First-principles data

C8H12N8O5 (P-1, #2)
functional: r2SCAN+SOC
valence spin splitting: 0.00 meV
valence spin splitting coefficient α: 0.00 eV Å
conduction spin splitting: 0.00 meV
conduction spin splitting coefficient α: 0.00 eV Å

BaAg2Se2 (I41/amd, #141)
functional: r2SCAN+SOC
valence spin splitting: 0.00 meV
valence spin splitting coefficient α: 0.00 eV Å
conduction spin splitting: 0.00 meV
conduction spin splitting coefficient α: 0.00 eV Å

KSn2Cl5 (I4/mcm, #140)
functional: r2SCAN+SOC
valence spin splitting: 0.00 meV
valence spin splitting coefficient α: 0.00 eV Å
conduction spin splitting: 0.00 meV
conduction spin splitting coefficient α: 0.00 eV Å

Na(H2SO4)3(HSO4) (P1, #1)
functional: r2SCAN+SOC
valence spin splitting: 1 meV
conduction spin splitting: 0.00 meV

topaz (Al2SiO4F2)
functional: r2SCAN+SOC
valence spin splitting: 0.00 meV
valence spin splitting coefficient α: 0.00 eV Å
conduction spin splitting: 0.00 meV
conduction spin splitting coefficient α: 0.00 eV Å

Rb2Sn2BiSb (P3m1)
functional: r2SCAN+SOC
valence spin splitting: 110 meV
conduction spin splitting: 76 meV
conduction spin splitting coefficient α: 1.5 eV Å

SrPbBr4 (P2/m)
functional: r2SCAN+SOC
valence spin splitting: 0.00 meV
valence spin splitting coefficient α: 0.00 eV Å
conduction spin splitting: 0.00 meV
conduction spin splitting coefficient α: 0.00 eV Å

C12H12N2O2 (P21/c)
functional: r2SCAN+SOC
valence spin splitting: 0.00 meV
valence spin splitting coefficient α: 0.00 eV Å
conduction spin splitting: 0.00 meV
conduction spin splitting coefficient α: 0.00 eV Å